Calculated properties

Calculations on the reaction Mo(cht)(CO)3 → Mo(cht)(CO)2* + CO* (Mo(cht)(CO)3 = tricarbonyl(cycloheptatriene)molybdenum) on bare (111) face of copper (0.88 nm² cell) with r2SCAN+rVV10 yield a Mo-C distance at the transition state (a bond that the reaction breaks) of 2.66 Å and a lower bound on the transition state's imaginary frequency of 156 cm-1.

Calculations on the reaction MoCp2H2 → MoH2(C5H5)* + C5H5* (MoCp2H2 = bis(cyclopentadienyl)dihydridomolybdenum) on bare TiN(100) surface (1.16 nm² cell) with r2SCAN+rVV10 (remark: crowded by its periodic images) yield a Mo-C distance at the transition state (a bond that the reaction breaks, shortest of 5) of 2.96 Å, a Mo-C distance at the transition state (a bond that the reaction breaks, longest of 5) of 5.20 Å, a lower bound on the transition state's imaginary frequency of 55 cm-1 and a zero-point correction to the transition-state energy (relative to the separated reactants) of -0.09 eV.

Calculations on the reaction Mo(CO)6 → Mo(CO)5* + CO* (with further changes of bonds) on bare C54-TiSi2(001) (1.57 nm² cell) with r2SCAN+rVV10 (remark: other bonds change too; the slab has a lower form) yield a Mo-C distance at the transition state (a bond that the reaction breaks) of 2.44 Å, a lower bound on the transition state's imaginary frequency of 83 cm-1 and a zero-point correction to the transition-state energy (relative to the separated reactants) of -0.07 eV.

Calculations on the reaction O-MoCl4* + BEt3 → O-MoEtCl3* + BEt2Cl (ligand swap with a co-reactant; following O-H* + MoCl5 → O-MoCl4* + HCl; the grafted Mo is bonded to one O of the surface) on alpha-cristobalite SiO$_{2}$ (101) surface, single silanol coverage 4.9 /nm² (1.63 nm² cell) with r2SCAN+rVV10 yield a Mo-C distance at the transition state (a bond that the reaction forms) of 2.32 Å, a B-Cl distance at the transition state (a bond that the reaction forms) of 1.90 Å, a C-B distance at the transition state (a bond that the reaction breaks) of 2.16 Å, a Mo-Cl distance at the transition state (a bond that the reaction breaks) of 2.47 Å and a lower bound on the transition state's imaginary frequency of 148 cm-1.

Calculations on the reaction Mo(cht)(CO)3 → Mo(cht)(CO)2* + CO* (Mo(cht)(CO)3 = tricarbonyl(cycloheptatriene)molybdenum) on bare (0001) face of ruthenium (1.01 nm² cell) with r2SCAN+rVV10 yield a Mo-C distance at the transition state (a bond that the reaction breaks) of 3.02 Å and a lower bound on the transition state's imaginary frequency of 96 cm-1.